formula, symmetry, theory, result
CrFeRuSi, #216, r²SCAN, effective mass of electrons 3.80 m_e
FrHg2F7, #65, r²SCAN+rVV10, formation energy -1.66 eV/atom
BiCrI6, #5, r²SCAN+U+rVV10 shifted to the HSE06 gap, zero-frequency electronic refractive index 2.51; high-frequency dielectric constant ε_∞ 6.32; refractive index n (λ = 589 nm) 3.04; long-wavelength Δn 0.099; Δn(589 nm) 0.136; direct absorption onset at α = 1 μm⁻¹ 2.03 eV
CsKGeTe3, P-1, r²SCAN+rVV10, volume per atom 41.0 Å³ per atom